First-principles data

At the HSE03 level, Pd4S (P-421c) (+3.6% uniaxial strain along [100]) shows a calculated band gap of 0.00 eV.